Simulation summary

r2SCAN gives BeY2B3 in P6/mmm, no. 191 a volume of 13.2 Å³/atom.
HSE06 gives Ag3K2CsSb2 in R-3m, no. 166 a calculated least direct gap of 1.80 eV and a density of 4.78 g/cm³.
r2SCAN predicts that CuZr in Cm, no. 8 has a net moment of 0.04 μB/atom.
r2SCAN+rVV10 predicts that BiBaTeS2 in P2_1/c, no. 14 has an energy of formation of -1.16 eV/atom.
r2SCAN+U, with Eu²⁺ and U = 5 eV predicts that europium(II) carbonate in P2_1/m, no. 11 has a position of the lowest empty 4f level by r2SCAN+U of 12.8 eV and a position of the highest filled 4f level by r2SCAN+U of 2.1 eV.
HSE06+D3 predicts that silver bismuth tetraiodide in P2/m, no. 10 has a net moment of 0.00 μB/atom.
r2SCAN predicts that FeCdO3 in Cm, no. 8 has an energy of formation of -1.34 eV/atom.
r2SCAN gives Pd7CrSi in P4/nmm, no. 129 an energy of formation of -0.27 eV/atom.